Simulation summary

compound & system & theory & remark & initial-state contribution to the O 1s binding energy shift from the average over O atoms in the defect-free film [eV] & change in the atom's initial-state O 1s binding energy on introducing the defect [eV] \\
\hline
non-crystalline InGaZnO4 & O atom (bonded to 2 In and 2 Ga; 3.01 Å from the defect) at interstitial H (charge -1; as H on metal; nearest metals In at 1.7 Å, Ga at 2.4 Å, In at 2.6 Å, In at 3.1 Å and In at 3.2 Å) & r²SCAN & not checked against measurements; a learned potential made the glass; usually not the lowest form at this charge; without the cell's charged background, about 0.2 eV higher per unit of positive charge; with the core hole its sign may differ & -0.17 & -0.33 \\